DFT results

compound, space group, functional, min. optical phonon freq. at Γ (imag. as negative) [cm^-1]
AlIrRhTa, "Pmmm, orthorhombic", DFT-PBEsol, -39.87